DFT results

Within LAK on r2SCAN geometries, 0.463 at.% P-substituted Ge (Fd-3m, impurity density 2.0×10²⁰ cm⁻³) (neutral dopants on a regular lattice, r2SCAN cell of the dopant-free crystal, SOC off, L valley used for the CBM) (remark: not checked against measurements) is found to have a root-mean-square matrix element for electron scattering by dopants, multiplied by the cell volume, at wavevector transfer 1.11 Å⁻¹ and 0.03 eV from the band edge of 84 eV Å³.

Ga incorporated on the In sublattice adjacent to C incorporated on the O sublattice in cubic In2O3 (net charge +2, at the In lattice position having 6 O atoms 2.13 to 2.23 Å away) was studied in r2SCAN (remark: such values missed their lab check, which had only other elements), where its initial-state ΔBE(In 3d) vs. defect-free crystal (single atom at r = 3.0 Å from defect center) equals 0.96 eV, its initial-state ΔBE(In 3d) vs. defect-free crystal (single atom at r = 3.1 Å from defect center) equals 0.90 eV, its initial-state ΔBE(In 3d) vs. defect-free crystal (single atom at r = 3.3 Å from defect center) equals 0.94 eV, its initial-state ΔBE(In 3d) vs. defect-free crystal (single atom at r = 3.4 Å from defect center) equals 1.05 eV, its initial-state ΔBE(In 3d) vs. defect-free crystal (single atom at r = 3.6 Å from defect center) equals 1.09 eV and its initial-state chemical shift of the In 3d binding energy with respect to the defect-free host, averaged over 2 atoms located 3.8 Å from the center of the defect equals 0.74 eV.

B substituting for Se in free-standing monolayer 2H-WSe2 was studied in rev-vdW-DF2 (remark: not checked against measurements), where its formation energy when neutral (from α-B and solid Se) equals 3.27 eV.

A Cl atom (bonded to Si, and to Si of the surface) of intact adsorbed SiMeCl3 on bare, unpassivated NiSi(010) (space group No. 62, Pnma setting, b shortest) (adsorbed at an areal density of 0.89/nm²) was studied in r2SCAN ΔSCF on r2SCAN+rVV10 geometries (remark: its lab check passed, but had no case like this; the thin slab distorts; the surface is metastable, as it has a lower form; at best metastable, as a reacted form is lower), where its BE(Cl 2p3/2) relative to the Fermi edge with single-line experimental calibration equals 199.75 eV.

Within LDA, layered hexagonal phase of AlN with a boron cation fraction of 8.33%, constrained to stay flat (epitaxial constraint: wurtzite-phase (0001), biaxial strain -3%, single quasirandom configuration, Al44B4N48) (remark: not checked against measurements) is found to have an energy referenced to the wurtzite film of 591.8 meV per formula unit.

An interstitial N atom in HfZrO4 [Pc] (+1 charge state, polar o-phase, Hf and Zr ordered on alternate (001) planes) was studied in r2SCAN (remark: such values missed their lab check), where its initial-state ΔBE(O 1s) vs. defect-free crystal (single atom at r = 3.3 Å from defect center) equals -0.01 eV, its initial-state ΔBE(O 1s) vs. defect-free crystal (single atom at r = 3.4 Å from defect center) equals 0.24 eV, its initial-state chemical shift of the O 1s binding energy with respect to the defect-free host, averaged over 2 atoms located 3.8 Å from the center of the defect equals 0.34 eV, its initial-state ΔBE(O 1s) vs. defect-free crystal (single atom at r = 3.9 Å from defect center) equals 0.37 eV, its initial-state ΔBE(O 1s) vs. defect-free crystal (single atom at r = 4.3 Å from defect center) equals 0.31 eV and its initial-state ΔBE(O 1s) vs. defect-free crystal (single atom at r = 5.3 Å from defect center) equals 0.36 eV.

An O atom (neighbours Zn at 1.91 Å (which has 4 O), Zn at 2.06 Å (5 O), In at 2.09 Å (5 O), In at 2.28 Å (6 O)) in a-InGaZnO4 (defect-free quenched configuration #6, spectral broadening 1 eV, measured ZnO peak used as the energy calibration standard) was studied in LAK with a full core hole on r2SCAN geometries (remark: not checked against measurements; a learned potential made the glass), where its oxygen K-edge photoabsorption cross section at peak 1 of 4 equals 1.12 Mb, its O K-edge XAS peak cross-section (peak 2 of 4) equals 0.60 Mb, its O K-edge XANES peak cross-section (peak 3 of 4) equals 0.61 Mb and its O K-edge absorption cross section at the 4th of 4 peaks equals 0.62 Mb.

o-ZrO2 (Pca2₁, polar) (single-domain (111) epitaxial film at 0% in-plane biaxial strain, 1 ∥ long axis, 3 ∥ polarization defined relative to the fluorite phase) was studied in r2SCAN+rVV10 (remark: not checked against measurements), where its elastic constant C11 equals 379 GPa, its elastic constant C22 equals 389 GPa, its elastic constant C33 equals 375 GPa, its elastic constant C23 equals 126 GPa, its elastic constant C13 equals 111 GPa and its elastic constant C12 equals 148 GPa.

H2O2 + Ta(O)(OH)2(OTa(O)(OH)2) → Ta(O)(OH)3 + Ta(O)(OH)2(OOH) (in water) (1 M in pure H2O, no dissociation, no explicit solvent waters) was studied in ωB97M-V/C-PCM//B3LYP-D4 (remark: checked against only a few measurements), where its Gibbs free energy of reaction at 25 °C equals 22.7 kJ/mol.

Within r2SCAN, Au incorporated on the Ga sublattice in α-GaN (ground-state configuration in each charge state) (remark: not checked against measurements) is found to have a lowest eigenvalue of the elastic dipole tensor in charge state -1, with the Fermi level at the VBM (positive for lattice expansion) of 9.4 eV, a middle principal elastic dipole moment at charge -1, Fermi level at VBM (sign convention: positive expands the crystal) of 11.1 eV and a largest eigenvalue of the defect force-dipole tensor at charge -1, with the Fermi level at the valence band edge (positive when the defect expands the lattice) of 11.1 eV.

Within r2SCAN on r2SCAN+rVV10 geometries, a surface O atom (bonded to 4 La; 0.8 Å below the adsorbate-free surface's top heavy atom; one of 3 alike) beside the adsorbed product of the step HfCl4 → HfCl3* + Cl* on clean hexagonal La2O3(0001) (adsorbed at an areal density of 0.83/nm²) (remark: the product may have lower forms) is found to have an initial-state Bader charge of O (no core hole) of -1.35 e and a difference between the highest and lowest initial-state O 1s shifts of like atoms of 0.11 eV.

Ca on Ga's site at the intrinsic stacking fault on (111) in GaAs [F-43m] (charge -1, relative to its site in the bulk on the polar fault's lower-energy side) was studied in r2SCAN (VASP) (remark: not checked against measurements; uncertain by about 0.005 eV from the potential step across the fault), where its site energy at 0.4 Å from the fault center toward the cation face (hexagonal stacking) equals -0.183 eV, its E_site (hexagonal stacking, 2.9 Å from the fault midplane toward the anion face) equals -0.064 eV, its E_site at d = 3.7 Å from the fault center (cation-face side, cubic layer) equals -0.111 eV and its E_site at d = 10.2 Å from the fault center (cation-face side, cubic layer) equals 0.000 eV.

Within r2SCAN+rVV10, one H2O molecule in B- and P-doped silica glass with B:P:Si = 3:2:14 (simulated as Si28B6P4O75) (at rest in the lowest-energy site of one cell, centered 1.93 Å from the nearest atom of the pristine glass, shortest contact H–O 1.36 Å) (remark: the glass is a bond-switching model) is found to have a guest harm. vib. freq. (7th highest, glass fixed) of 540 1/cm, a guest harm. vib. freq. (8th highest, glass fixed) of 360 1/cm and a guest harm. vib. freq. (9th highest, glass fixed) of 290 1/cm.

Within ωB97X-D3(BJ), gaseous TiH3⁺ (triplet, rearranged, cation of: titanium trihydride) is found to have a minimum interatomic separation between Ti and H of 1.693 Å.

Within CCSD(T)//ωB97X-D3(BJ), Cl-atom loss on electron ionization of gaseous CFCl (products: CF⁺ + Cl + 2 e⁻) is found to have a thermochemical threshold at 0 K of 12.44 eV.

Within binary-encounter-Bethe (BEB) theory on Hartree-Fock orbitals with an ωB97M-V threshold, gaseous MoCl4(OMe) (name: tetrachloro(methoxo)molybdenum) (remark: not checked against measurements; its ionization threshold is unsure; Hartree-Fock's electronic state may differ from DFT's) is found to have an electron-impact total ionization cross section (TICS) at 70 eV of 19.7 Å², an electron-impact total ionization cross section (TICS) at 100 eV of 19.3 Å², an electron-impact total ionization cross section (TICS) at 200 eV of 15.4 Å², an electron-impact total ionization cross section (TICS) at 500 eV of 9.05 Å² and an electron-impact total ionization cross section (TICS) at 1000 eV of 5.49 Å².

Within ωB97M-V/SMD//B3LYP-D4, the oxidation of the Ga–P bond in the GaP cluster model GaCl2(H2O)-PH2 by H2O2 in aqueous solution (1 M etchant, +3 explicit H2O, multi-step oxidation) (remark: this method missed its lab check; probably too high, as this functional overestimates saddles with a long O-O bond; includes the metal's uptake of water; the metal may hold too few waters) is found to have an electronic energy of the first transition state relative to the separated reactants (P-O forms, O-O breaks and H transfer) of 54.2 kJ/mol.

Within RPBE, pseudomorphic Fe/fcc-Co(110) (remark: the same calculation in r2SCAN+rVV10 missed its lab check on wetting) is found to have a wetting energy per atom for monolayer 1 (relative to unstrained bulk metal, negative if wetting is favorable) of -0.03 eV, an energy change per atom on transferring metal from its unstrained bulk to monolayer 2 of 0.15 eV, an energy change per atom on transferring metal from its unstrained bulk to monolayer 3 of 0.06 eV, an areal energy cost of depositing the first monolayer from the bulk metal (negative if favorable) of -0.06 J m⁻², an energy released per atom on forming the first monolayer from free gas-phase atoms (positive if exothermic) of 4.30 eV and a ΔE_bury per atom (first ML beneath one substrate layer) of 0.09 eV.

Within transition-state theory on r2SCAN+rVV10, 1-hexene adsorbed on amorphous Al2O3 with 7.2 OH per nm² (1.11 nm² cell) (remark: not checked against measurements; one patch of a glass that a learned potential made; the slab has a lower form) is found to have an activation energy of non-dissociative desorption at 250 °C (Arrhenius) of 0.63 eV, a lg(A/s⁻¹) for desorption of the undissociated molecule, T = 250 °C of 16.8, a log10 of the rate constant for non-dissociative desorption in s⁻¹ at 150 °C of 9.3, a log10 of the rate constant for non-dissociative desorption in s⁻¹ at 250 °C of 10.8, a log10 of the rate constant for non-dissociative desorption in s⁻¹ at 350 °C of 11.7 and a log10 of the rate constant for non-dissociative desorption in s⁻¹ at 450 °C of 12.4.

the gas-phase reaction Co(MeCp)(cod) → Co(MeCp) + cod (cod: 1,5-cyclooctadiene) was studied in PBE0-D3(BJ) (remark: not checked against measurements), where its bond-breaking enthalpy at 298 K equals 252.0 kJ/mol and its reaction entropy at 298 K and 1 bar equals 226 J/(mol K).

a parallel bilayer of Bi2Se3 on InSe in AbbA CaBcA stacking (site letters run upward, cations lowercase and anions uppercase, layers constrained to equal in-plane lattice constants) was studied in optB86b-vdW (remark: not checked against measurements; sensitive to the choice of valence shells), where its energy relative to AbbA BcAbC stacking equals -4.12 meV per unit cell and its vertical distance between the nearest atomic planes of adjacent layers equals 2.885 Å.

Within vdW-DF2, O3 adsorbed on bare TiN(111), ending in Ti (coverage 1.08 per nm², reacted: split into 3 × O (on Ti), 2 O-O bonds opened) (remark: the same calculation in r2SCAN+rVV10 missed its lab check) is found to have an energy of reactive adsorption from the gas phase, negative for exothermic adsorption of -18.82 eV.

Within LDA, anatase TiO2 with 1 Si for Ti in 8 formula units ((101) film at -2% biaxial strain, space group Cm, the ideal anatase cell's axes, single domain at 0 K and fixed strain) (remark: the same calculation in r2SCAN+rVV10 missed its lab check) is found to have a secant permittivity along the film normal between ±1 MV/cm of 39.1, an induced OOP polarization at 1 MV/cm (dielectrically stiffer sense) of 3.37 μC/cm² and a stored energy density at an out-of-plane field of 1 MV/cm in the stiffer direction of 1.67 J/cm³.

Within B3LYP-D4/C-PCM, the second transition state of Ge-O bond breaking during aqueous etching of GeO2 with HF (modeled by the Ge(OH)2F-OGe(OH)3 cluster) (3 further explicit waters, etchant at 1 mol/L, associative path; at this point: H transfer) is found to have a germanium–oxygen separation along the bond to the leaving group of 1.809 Å and an imaginary frequency magnitude of 554 1/cm.